Simulation summary

tetragonal LiTiF4 (space group I-4m2) | r2SCAN | ΔHf -3.47 eV per atom
rhombohedral Sr3Sc4O9 (space group R3) | PBE | ΔHf -3.23 eV per atom
rhombohedral W2Be10C7 (space group R3m) | r2SCAN | ΔHf -0.22 eV per atom
tetragonal Ti2VSb (space group P42/mmc), non-spin-polarized | r2SCAN | ΔHf -0.34 eV per atom
orthorhombic Li12Cu5Al3 (space group Pmm2), non-spin-polarized | PBE | ΔHf -0.09 eV per atom
orthorhombic PbSc2O4 (space group Cmcm) | r2SCAN+rVV10 | ΔHf -3.05 eV per atom
tetragonal Cs4LiCl5 (space group P4/m) | r2SCAN+rVV10 | ΔHf -2.25 eV per atom
TlSbS2 (space group R-3m) | r2SCAN+rVV10 | ΔHf -0.37 eV per atom
trigonal ZrOSe (space group P-3m1) | HSE06+D3 | ΔHf -2.32 eV per atom
Zr3Ni3Sb4 (space group I-43d) | r2SCAN+rVV10 | ΔHf -0.74 eV per atom
CaAu4Zn2 (space group I4/mmm) | r2SCAN | ΔHf -0.50 eV per atom
triclinic CrVO3(AsO4) (space group P1) | r2SCAN | ΔHf -1.91 eV per atom
monoclinic LiEuO2 (space group P21/c) | r2SCAN | ΔHf -2.68 eV per atom
δ-tantalum mononitride (space group Fm-3m) | r2SCAN | ΔHf -0.96 eV per atom [measured: TaN (phase not stated): formation enthalpy = -59 kcal/mol, or -1.28 eV/atom (298 K)]
rhombohedral GeSiP2 (space group R3m) | r2SCAN | ΔHf -0.09 eV per atom
hexagonal KGaGe (space group P-6m2) | r2SCAN | ΔHf -0.29 eV per atom